First-principles data

formula & system & functional & remark & initial-state Ga 1s core-level binding energy shift relative to the Ga average in the defect-free film [eV] & initial-state gallium 1s core-electron binding energy minus that of the same atom without the defect [eV] \\
\hline
amorphous indium-gallium oxide (1:5 In:Ga) & Ga atom (with a share of the trapped electrons; neighbours O at 1.87 and 1.92 Å; H at 1.69 Å; nearest metal Ga at 2.47 Å; 1.69 Å from the defect) at an O vacancy with one H 2.8 Å away (charge -1; as H on metal; the missing O was bonded to 3 Ga; the metals nearest to the vacant site are Ga at 1.5 Å, Ga at 1.7 Å, Ga at 2.2 Å, Ga at 3.2 Å and Ga at 3.3 Å) & r2SCAN & not checked against measurements; a learned potential made the glass; metals trap two of the electrons, and in HSE06 such forms are almost never as stable as charge +1; without the cell's charged background, about 0.2 eV higher per unit of positive charge; with the core hole its sign may differ & 0.13 & 0.05 \\